- GeNb9O9Cl20F [Cm]: G0W0 with spin-orbit coupling theoretical band gap Eg 2.24 eV
- magnesite (magnesium carbonate) [R-3c]: r2SCAN+rVV10 formation energy -2.26 eV per atom; vs expt.: formation enthalpy = -1095.8 kJ/mol (298 K)
- TaNbB4 [P6/mmm]: DFT-r2SCAN bulk modulus 306 GPa
- Mn3Al4Ge2 [Fdd2]: DFT-r2SCAN modulus of rigidity (G) 39 GPa, Young modulus 102 GPa
- ZnTe [Cmcm]: G₀W₀@r2SCAN inelastic lifetime τ of 2 eV electrons in the G0W0 approximation 7.6 fs, G0W0 electron inelastic mean free path at 2 eV 8.8 nm, G0W0 electron inelastic mean free path at 5 eV 2.5 nm, τh at 2 eV (G₀W₀) 4.7 fs, inelastic scattering length of holes at 2 eV in the G0W0 approximation 3.2 nm
- Cr2O3F [Amm2]: DFT-HSE06 theoretical band gap Eg 0.00 eV
- CaMgAl4C4 [P-3m1]: DFT-r2SCAN theoretical band gap Eg 1.20 eV
- zinc-blende GaSb [F-43m]: r2SCAN+rVV10 density ρ 5.59 g cm⁻³, energy relative to competing phases -206 meV atom⁻¹, cohesive energy (E_coh) 3.12 eV per atom; vs expt.: density = 5.65 g/cm³ (sphalerite, X-ray density), cohesive energy = 587 kJ/mol (heats of formation)
- LiLuMg12Se13S(11-20) slab [P3m1]: r2SCAN+rVV10 specific surface energy 0.95 J m-2
- CuTaO3 [R-3c], temperature: 300: Boltzmann equation in the hybrid HSE06 HSE06 lattice thermal conductivity κ_lat at 300 K, averaged over x, y and z 5.67 W/(m K), HSE06-BTE phonon thermal conductivity at 300 K, minimised over all directions 5.36 W/(m K), lattice thermal conductivity anisotropy ratio κ_max/κ_min at 300 K (BTE, HSE06) 1.18, mean fractional phonon linewidth ⟨Γ/ω⟩ at T = 300 K from HSE06 4.0 %, relative coherence contribution to the lattice thermal conductivity at 300 K (BTE, HSE06) 10.42 %
- MgSe2 [Pnnm]: DFT-HSE06 theoretical min. direct gap 2.16 eV
- LuZrCdTl5(113) slab [P4/mmm]: DFT-r2SCAN E_vac − EF 3.89 eV
- Ge3SiO8 [P21/c]: DFT-r2SCAN magnetization M 0.00 μB per atom
- TlAgS2 [I-42d]: r2SCAN+rVV10 magnetization M 0.00 μB per atom
- Cu3Ga2AlO6 [P63/mcm]: r2SCAN+U (remark: with a line 99% as strong at 643 cm⁻¹) wavenumber of the most intense infrared absorption band 482 cm⁻¹
- RbAlV3O8 [Cm]: r2SCAN+U mean atomic volume 11.0 Å³/atom
- Na4Ba3Ge2N6 [C2/m]: DFT-r2SCAN modulus of rigidity (G) 38 GPa, Young modulus 96 GPa
- Fe5Co2Sn [R-3m]: DFT-r2SCAN formation energy -0.02 eV per atom
- Cs4NaLu3Ta2O12 [P21212]: r2SCANh mean atomic volume 17.8 Å³/atom
- AlV3O6F2 [Pmmn]: r2SCAN+U bulk modulus 157 GPa
- Cu6Zn6Al [Fmm2]: DFT-r2SCAN charge-current spin polarization Pj (majority spin positive) 0.00 %, lowest Drude plasma frequency in any crystal direction 5.51 eV, ωp (maximum over directions) 5.63 eV, resistivity × mean free path (ρλ) 16.6 10⁻¹⁶ Ω m², best-axis resistivity scaling figure of merit ρ0 × λ 16.3 10⁻¹⁶ Ω m², ρλ along the worst axis 16.9 10⁻¹⁶ Ω m²
- ZnAl2GeSb4 [I-42m], temperature: 300: Boltzmann equation in r2SCAN r2SCAN BTE lattice thermal conductivity at 300 K, averaged over x, y and z 27.08 W/(m K), minimum principal component of κph(300 K) from the BTE at the r²SCAN level 26.69 W/(m K), ratio of maximum to minimum directional lattice thermal conductivity at 300 K from the Boltzmann transport equation with the r2SCAN functional 1.02, r2SCAN Boltzmann-equation mean phonon linewidth relative to frequency at 300 K 0.51 %, wave-like tunneling fraction of the lattice thermal conductivity at 300 K from the Boltzmann transport equation with r2SCAN 0.26 %
- Ti4SiN3 [R-3m]: DFT-r2SCAN relative spread of the superconducting gap Δk across the Fermi surface in r2SCAN 56 %, ξ_clean (r²SCAN) 76 nm, r2SCAN London penetration depth λL in the clean limit 79 nm, λ⟨ω²⟩ (r2SCAN) 957 meV², Allen–Dynes logarithmic average frequency 33.0 meV
- CrWO4 [Cmmm], temperature: 300: r2SCAN+U (remark: without scattering by spins) largest principal value of the r2SCAN+U BTE lattice thermal conductivity tensor at 300 K 63.39 W/(m K), average κL at 300 K without isotope scattering (r2SCAN+U, phonon BTE) 41.13 W/(m K), κph,a (300 K, r2SCAN+U BTE) 30.06 W/(m K), b-axis κL at 300 K from the phonon BTE with r2SCAN+U 28.19 W/(m K), lattice thermal conductivity along the c axis at 300 K (BTE, r2SCAN+U) 63.39 W/(m K)
- BiMnHfO5 [Pbam]: r2SCAN+U maximum magnetic moment on an individual atom 3.35 μ_B, spontaneous magnetization 0.00 T, magnetic energy difference ΔE = E_other − EFM (lowest-energy other order) -24 meV per magnetic atom
- FeRu5B12 [Pmm2]: DFT-r2SCAN magnetization M 0.00 μB per atom
- LuMnGa [Pnma]: DFT-r2SCAN formation energy -0.48 eV per atom
- CsMoOBr3F2 [P-1]: rev-vdW-DF2 mean atomic volume 27.5 Å³/atom
- Ge4O3F9 [R3]: r2SCAN+rVV10 (remark: the magnetic order is undecided) maximum magnetic moment on an individual atom 0.14 μ_B, spontaneous magnetization 0.06 T, magnitude of the spin polarisation of the Fermi-level density of states 45 %
- ThNiPb [P63mc]: DFT-r2SCAN formation energy -0.52 eV per atom
- PbSn2GeTe4 [Cm], temperature: 600, carriers: electrons, doping: 19: phonons at Γ and the response to a field (r2SCAN+rVV10) total (electronic + ionic) dielectric constant passed to AMSET 166.6, effective polar phonon energy 16 meV
- CaB4 (calcium tetraboride) [Pnma]: DFT-r2SCAN magnetization M 0.00 μB per atom